Calculations on Li5K27Si32 (P1) with mBJ yield a calculated Eg (mBJ) of 2.34 eV.